According to r2SCAN, Ta at the Ti position (Ta_Ti) in C49 TiSi2 (Cmcm, No. 63) (1 in 10) has a lattice parameter a of 3.526 Å, a lattice parameter b of 13.56 Å, a unit-cell edge length c of 3.574 Å, a doped-site bond distance d_avg, averaged over the 10 nearest neighbours of 2.688 Å and a change in cell volume per atom of 0.322 %.
According to PBE, Zr at the Nb position (Zr_Nb) (site 4 of 6) in Nb6AsP5 (Cm, No. 8) (1 in 18) has a lattice parameter a of 12.03 Å, a lattice parameter b of 3.379 Å, a unit-cell edge length c of 10.09 Å, a doped-site bond distance d_avg, averaged over the 6 nearest neighbours of 2.621 Å and a change in cell volume per atom of 0.852 %.
According to r2SCAN, PtCu (C2/m, No. 12) has a lattice parameter a of 8.469 Å, a lattice parameter b of 3.835 Å, a unit-cell edge length c of 5.307 Å, a volumetric mass density of 15.84 g cm⁻³, a mean nearest-neighbour distance of 2.595 Å and an interaxial angle β in the conventional cell of 109.3 degrees. In experiments on PtCu (hongshiite, R-3m), the density is 15.63 g/cm³.
According to PBE, Ga at the Pb position (Ga_Pb) in PbSiGe2 (R3m, No. 160) (14.3% Ga) has a lattice parameter a of 4.180 Å, a unit-cell edge length c of 21.00 Å, a doped-site bond distance d_avg, averaged over the 4 nearest neighbours of 2.484 Å and a change in cell volume per atom of -2.743 %.